DFT results

bulk SnO₂ (P42/mnm) in which Nb substitutes for 4.17 mol% of the Sn (dopant density 1.1×10²¹ cm⁻³), periodic array of neutral dopants, at the undoped r2SCAN lattice, no spin-orbit coupling by HSE06 on r²SCAN geometries (remark: not checked against measurements; one dopant per cell can't show mixed charge states) => free carriers per dopant in the host bands 0.00
amorphous InGaZnO₄ cooled from the melt at 270 K/ps, O atom (of a hydroxyl; neighbours Zn at 1.96 Å (which has 4 O), Zn at 1.99 Å (4 O), Zn at 2.16 Å (5 O); H at 0.990 Å; 0.99 Å from the defect) at an O vacancy holding two H (charge +2; as one H on metal and a hydroxyl; the missing O was bonded to 2 Ga and 1 Zn; nearest metals Ga at 1.8 Å, Zn at 1.9 Å, Ga at 2.4 Å, In at 2.8 Å and Zn at 3.6 Å) by r2SCAN (remark: such values missed their lab check; a learned potential made the glass; includes a lasting rearrangement of the glass) => electric quadrupole coupling constant C_Q of the O-17 nucleus -4.51 MHz, electric-field-gradient (EFG) asymmetry η 0.42
reaction Ru(acac)2(CO)* → Ru(acac)2* + CO* on Al-terminated RuAl(100), acac: acetylacetonate by harmonic transition-state theory on rev-vdW-DF2 (remark: this method missed its lab check on barriers; the saddle has no imaginary mode on a rigid slab) => log10 k_fwd (s⁻¹) at 200 °C -3.0, log10 k_fwd (s⁻¹) at 300 °C -0.3, log10 k_fwd (s⁻¹) at 400 °C 1.6, common logarithm of the rate constant of the back reaction in s⁻¹ per site, at 300 °C and unit coverages 5.6
Ru(0001) with a terrace O coverage of 8.9 nm⁻², etch step *RuO3 + *O → RuO4(g) (the Ru is an adatom, and takes O from the terrace), 1.01 nm² cell by r²SCAN+rVV10 (remark: not checked against measurements) => reaction energy to the separated products 4.33 eV, surface reaction energy before product desorption 1.10 eV, E_des of the gaseous product 3.23 eV, reaction energy to the most stable adsorbed product state found 0.50 eV, desorption energy of the gaseous product relative to its most stable adsorbed state found 3.83 eV
reaction [Y(HO₂)(H₂O)₆]²⁺ ⇌ [Y(HO₂)(OH)(H₂O)₅]⁺ + H⁺ in aqueous solution, ligand, in any protonation state: peroxide by ωB97M-V/SMD//B3LYP-D4 with 12 explicit outer waters plus a DLPNO-CCSD(T) correction found without them (remark: the same calculation in ωB97M-V/SMD missed its lab check; the method's mean absolute error on like measurements is 1.9 log units) => acid dissociation exponent at 25 °C 5.6
an isolated pair of neutral Mg and Ru atoms, lowest electronic state found, positive if the Ru end is positive by scalar-relativistic r²SCAN => electric dipole moment at an internuclear distance of 0.5 Å 3.60 D, electric dipole moment at an internuclear distance of 0.6 Å 3.50 D, electric dipole moment at an internuclear distance of 0.7 Å 1.37 D, electric dipole moment at an internuclear distance of 0.8 Å 0.66 D, electric dipole moment at an internuclear distance of 0.9 Å -1.18 D, electric dipole moment at an internuclear distance of 1 Å -1.00 D
gas-phase reaction SeI → Se + I by CCSD(T)//PBE0-D3(BJ) (remark: spin-orbit coupling is treated only roughly) => bond-breaking enthalpy at 298 K 182.6 kJ/mol
gas-phase dissociation Ru(CO)3(NCMe)⁺ → Ru(CO)3 + MeCN⁺, NCMe: acetonitrile by ωB97M-V//ωB97X-D3(BJ) (remark: not checked against measurements; far from the other functionals) => dissociation energy (T = 0 K) 7.00 eV
NiCp2 adsorbed on bare Si(100), with buckled dimers (p(2×2)), coverage 0.85 per nm², intact by ωB97M-V//r²SCAN+rVV10 (remark: the same calculation in r2SCAN+rVV10 missed its lab check; its spin isn't that in which it was relaxed; partly dissociated, with a bond stretched by over 18%) => energy of adsorption, negative when adsorption is favorable -2.13 eV
Si(001) surface covered with Si₄O₅N₂, Si dangling bond (backed by three Si, a model of the Pb1 centre) with N in place of the Si near the interface, 1.1 Å into the Si from interface 2 by r2SCAN (remark: one site in one model; one charge is only metastable; the same calculation in HSE06 missed its lab check) => (+1/0) charge transition level above the Si VBM -1.47 eV
gas-phase dissociation SiCl2(thf)⁺ → SiCl(thf) + Cl⁺, thf: tetrahydrofuran by ωB97M-V//ωB97X-D3(BJ) (remark: not checked against measurements) => dissociation energy (T = 0 K) 10.04 eV
HfLa₃Sb₅ (space group P6₃/mcm, No. 193), r2SCAN structure by r²SCAN + Boltzmann transport with a constant relaxation time (remark: this method missed its lab check on Hall coefficients for a constant mean free path; without dispersion, so weakly bound layers or chains may lie too far apart; may not be converged; so anisotropic that a polycrystal's value can lie far from the mean) => ordinary Hall coefficient for B ∥ a and ω_cτ ≪ 1 at 295 K (R_H < 0 for electrons) 9.69 ×10⁻¹⁰ m³/C, initial slope dρ_H/dB of the ordinary Hall resistivity at 295 K for B ∥ c (negative if electron-like) 6.25 ×10⁻¹⁰ m³/C, orientationally averaged weak-field ordinary Hall coefficient at 295 K 8.54 ×10⁻¹⁰ m³/C
one Ni atom on free-standing monolayer 1H-MoSe2 with two Se vacancies, one in each face and as close as they can be, where it lands by r²SCAN+rVV10 => Bader charge of Ni -0.03 e, local magnetic moment on the Ni atom from Hirshfeld partitioning 0.00 μB, net magnetic moment (spin) 0 μB, r_min(Ni–Mo) 2.46 angstrom
ferroelectric Pca2_1 Hf₀.₅Zr₀.₅O₂(001) film sandwiched between Mo(110) electrodes under short-circuit conditions, 8 cation planes thick, ordered alloy, at -2% biaxial strain, bcc Mo strained to fit the film, abrupt single-domain model, polarization counted from cubic fluorite by r²SCAN+rVV10 (remark: the same calculation in HSE06 missed its lab check) => electron barrier Φ_e at the interface with negative bound polarization charge 1.89 eV, electron barrier height for polarization directed toward the interface 1.97 eV, Φ_p (P pointing away from the interface) 2.73 eV, p-type SBH (polarization into the interface) 2.65 eV
4H-SiC (space group P63mc), interstitial F next to interstitial O, in its lowest form at each charge by HSE06 (remark: not checked against measurements) => lowest principal elastic dipole moment at charge +1 and E_F = E_v (positive sign: defect expands the lattice) 15.7 eV, intermediate principal component of the defect elastic dipole in charge state +1, Fermi energy at the valence-band maximum, positive for a defect that expands the host 19.8 eV, largest principal value of the elastic dipole tensor in charge state +1 with the Fermi level at the VBM (positive for lattice expansion) 35.9 eV
hydroxylated monoclinic HfO2(-111), with 2.3 terminal OH and 2.3 bridging OH per nm², band of the antisymmetric N-C stretch of CH3 bonded to N (mixed with the rock of CH3 bonded to N; skeletal bend at Si bonded to two C, N and O; one mode per cell) at the reacting site after the step O-H* + SiMe2(NMe2)2 → O-SiMe2(NMe2)* + HNMe2, 1.3 nm² cell by r²SCAN+rVV10 (remark: the product may have lower forms) => avg. bond length (stretching bonds) 1.487 angstrom, longitudinal interatomic force constant (Cartesian IFC) of the bond 16.4 eV/Å², share of the assigned vibration in the band 47 %
uncovered (110) face of tungsten, Si atom (in C3H9Si; bonded to 3 C, and to 3 W of the surface) of the adsorbed product of the step SiMe3(NMe2) → SiMe3* + NMe2*, coverage 0.88 per nm² by RPBE ΔSCF on r²SCAN+rVV10 geometries (remark: not checked against measurements; the product may have lower forms) => core-level Si 2p3/2 binding-energy shift (relative to Si bonded to N and 3 C in gaseous SiMe3(NMe2), after adding the adsorbate-free surface's work function) -1.16 eV
amorphous-phase Ta₃N₅, reaction Ta-N + H2O → Ta-OH + H-N of one molecule with one Ta-N bond, at one 2.09 Å bond picked as typical, with the attacked Ta bonded to 5 N, and the leaving N to 4 Ta at angles of 97°, 99° and 148° to the bond by PBE0-D3(BJ) on r²SCAN+rVV10 geometries (remark: barely checked against measurements; a learned potential made the glass; other bonds change too; probably about 0.2 eV too low, to judge by coupled cluster on molecules; the search is unsure in glasses with a metal; the attacked bond doesn't fully break) => transition state energy E_TS (referenced to the free gas and pristine glass) 0.29 eV, barrier to reaction from the molecule's energetically most favourable state beside the bond 0.88 eV
gas-phase EI fragmentation pathway MgCl(SH) + e⁻ → [MgCl]⁺ + SH + 2e⁻ by ωB97M-V//ωB97X-D3(BJ) (remark: not checked against measurements) => thermochemical threshold at 0 K 11.22 eV
interstitial Fe inside the layer in free-standing monolayer 2H-MoTe2 by HSE06 (remark: not checked against measurements) => binding energy of the free neutral atom to the sheet (positive if bound) 1.92 eV
amorphous InGaZnO_x (In/Ga/Zn molar ratio 4/2/3), O atom (bonded to 2 Ga and 2 Zn; 2.99 Å from the defect) at an O vacancy (charge 0; the missing O was bonded to 2 In and 2 Zn; nearest metals In at 1.7 Å, In at 2.2 Å, Zn at 2.2 Å, Zn at 2.6 Å and In at 3.4 Å) by r2SCAN (remark: such values missed their lab check; a learned potential made the glass) => electric quadrupole coupling constant C_Q of the O-17 nucleus 2.86 MHz, electric-field-gradient (EFG) asymmetry η 0.69
polar orthorhombic (Pca21) HfO₂ with Al on 3.12% of the cation sites and F on 1.56% of the anion sites, stress-free, one quasi-random Hf31AlO63F cell, uniform polarization reversal with oxygen crossing the cation planes, through Pbcm by r²SCAN+rVV10 (remark: this method missed its lab check; real films switch at far lower fields) => intrinsic switching field from the maximum slope of the energy path, forward 15.3 MV/cm, intrinsic coercive field for backward switching, from the steepest slope of the energy path 15.3 MV/cm
disordered RuO₂/Ru(0001) with 3.8 OH nm⁻², a stand-in for ruthenium's native oxide, H2 adsorbed, 1.57 nm² cell, gas at 10 Pa by transition-state theory on rev-vdW-DF2//r²SCAN+rVV10 (remark: not checked against measurements; its electronic state is in doubt; one patch of a glass that a learned potential made) => log10 of the equilibrium fractional coverage by the intact molecule at 250 °C, ignoring reactions -9.3
bixbyite In₂O₃ (space group Ia3̄, No. 206), oxygen vacancy adjacent to a hydrogen interstitial defect, net spin 0 μB at charge +3 and 1 μB at charge +2 by DD-r²SCAN (remark: one charge is never the lowest (negative U); the pair isn't bound at some charges; the host also self-traps holes; from an extrapolated curve; such barriers missed their lab check, and real ones can be far lower) => nonradiative hole capture barrier in the Marcus approximation, charge state +2 before capture 1.91 eV
N dangling-bond defect (two Si back bonds) near the nitrogen-incorporated SiO₂/Si(001) interface, 1.9 Å into the amorphous SiO2 from interface 2, total charge 0, reaction: N-H + H′2 → N-H′ + HH′ by RPBE (remark: one path at one site in one model; the same calculation in HSE06 missed its lab check) => ΔE_IS relative to a lone neutral passivated DB and H₂ gas 0.25 eV, transition-state energy relative to the isolated neutral passivated site and gas-phase H₂ 3.77 eV, final-state energy E_FS measured from the neutral passivated site and gas-phase H₂ at infinite separation 0.25 eV
product complex of the gas-phase silylation Ru(dmpd)2 + SiH4 → Ru(SiH3)(dmpd) + Hdmpd, singlet; Hdmpd: 2,4-dimethyl-1,3-pentadiene, dmpd: 2,4-dimethylpentadienyl by r²SCAN-D4//ωB97X-D3(BJ) (remark: not checked against measurements) => ΔH(298 K) relative to separated reactants -74.1 kJ/mol
an extra Rh atom in amorphous Ta4N, relaxed from the largest voids, mean over sites by PBEsol on r²SCAN geometries (remark: the same calculation in r2SCAN missed its lab check; a learned potential made the glass; single hops understate the barrier to diffusion) => lowest barrier for a single hop 2.26 eV, solution energy at the easiest hop's saddle against bulk Rh 1.16 eV
gas-phase dissociative electron attachment e⁻ + ZnEt(OSiH3) → ZnEt⁻ + SiH3O by B2GP-PLYP-D3(BJ)//ωB97X-D3(BJ) (remark: not checked against measurements) => thermochemical threshold at 0 K 3.97 eV
clean (110) facet of Mo, reaction [C2H5O]* + HfCl4 → Cl* + [C2H5O]HfCl3 at a full inhibitor layer of ethanol (bound by EtOH → C2H5O* + ½ H2; 5.9 per nm²), 1.54 nm² cell by optB88-vdW//r²SCAN+rVV10 (remark: not checked against measurements; the separated products may be too high) => reaction energy from the separated reactants to the separated products -0.56 eV
N₂ adsorbed on the clean TiN(100) surface, coverage 0.86 per nm², intact by rev-vdW-DF2 (remark: the program warned about an electronic state) => length of the shortest adsorbate-to-surface N-Ti bond 2.17 angstrom
ZrF(H₂O)₇³⁺ (aq), dodecahedral, singlet by ωB97M-V/SMD//B3LYP-D4 with no outer waters => WBI of the Zr-F bond 0.77, Zr–O_w Wiberg bond index (min) 0.33, maximum Zr–OH₂ Wiberg bond index 0.42
vapor-phase conversion of ZrF₄ and SiH₃ into ZrF₃ and SiH₃F by an abstraction mechanism by PBE0-D3(BJ)//ωB97X-D3(BJ) (remark: the same calculation in ωB97M-V missed its lab check on activation energies; the saddle lies below the separated products) => enthalpy of the doublet transition state relative to the separated reactants at 298 K 30.4 kJ/mol